{"compound": "NbMn2 Laves phase(10-10)", "system": "12.4 Å film", "method": "LDA", "density of states within about 0.2 eV of the Fermi energy [states/eV per atom]": 1.483}
{"compound": "tetragonal Y5Pd4In", "space_group": "P4/mmm", "method": "N12", "density of states within about 0.2 eV of the Fermi energy [states/eV per atom]": 0.618}
{"compound": "Rh", "system": "(0001) film, about 13 Å thick, with Ru for the outermost Rh", "method": "LDA", "density of states within about 0.2 eV of the Fermi energy [states/eV per atom]": 1.399}
{"compound": "orthorhombic LaBi2Sb2(010)", "space_group": "Cmcm", "system": "13.7 Å film", "method": "r²SCAN", "density of states within about 0.2 eV of the Fermi energy [states/eV per atom]": 0.680}